Simulation summary

transition state of nitrogen in-diffusion at the aluminum-terminated RuAl(100) surface, 4 N adatoms per cell (5.6 per nm²), the least tightly bound one between its lowest-energy adsorbed and absorbed (up to 2.15 Å deep) states, the rest staying on the surface by rev-vdW-DF2 (remark: the saddle leads to a state with another adatom moved) -> nearest-neighbor N–Al distance 1.84 Å